DFT results

r2SCAN meta-GGA gives La₃NiGa₅ in P6̄2m a colour parameter L* of 81, an a* coordinate in CIELAB color space of 2, a CIE 1976 b* coordinate of 1 and a CIELAB chroma C* of 2.

r2SCAN meta-GGA gives Tl₂Ca₂PuO₆ in C2/m a m_e* of 3.20 m₀.

r2SCAN meta-GGA predicts that Sc₂HfRu₃Ge₃ in Amm2 has a density of states at the Fermi level with spin-orbit coupling of 0.37 per eV per atom.

r2SCAN+rVV10 predicts that CsCmSe2 in R-3m has an energy above the hull (EAH) of 0.0 meV atom⁻¹, a cohesive energy of 4.52 eV per atom, a mass density of 6.70 g cm⁻³, a total moment μ_tot of 0.00 μB per formula unit and a formation energy E_f calculated with spin–orbit coupling (SOC) of -1.922 eV per atom.

r2SCAN+rVV10 gives Ba₄CaPo₅ in R3̄m a n(Ba 5p) per atom summed over filled states of 6.0, a barium 5p band centre (filled states only, valence band top at zero) of -13.00 eV, a n(Po 6p) per atom summed over filled states of 5.4 and a polonium 6p band centre (filled states only, valence band top at zero) of -1.21 eV.

r2SCAN+rVV10 predicts that Ba₂CuPaS₅ in Cmc2₁ has an energy above the hull (EAH) of 0.0 meV atom⁻¹, a cohesive energy of 5.34 eV per atom, a mass density of 5.28 g cm⁻³ and a formation energy E_f calculated with spin–orbit coupling (SOC) of -1.916 eV per atom.

r2SCAN+rVV10 shifted to the HSE06 gap predicts that Ra₂HfSe₄ in I4/mmm has a calculated onset–gap separation (E_onset − E_gap) of 0.18 eV, an absorption threshold for vertical transitions at α = 10 μm⁻¹ of 2.52 eV, an α at 589 nm (direct transitions only) of 1.3 per μm and an ideal solar conversion efficiency of a 0.5 micron thick PV cell without phonon-assisted absorption of 24.4 %.

r2SCAN meta-GGA predicts that CoRhPd in Cmcm has a G-modulus of 84.1 GPa, a Young's modulus E of 222 GPa, a transverse contraction ratio of 0.32, a mass density of 11 g cm⁻³, a bulk modulus (K) of 207 GPa and a universal anisotropy index A^U of 0.50.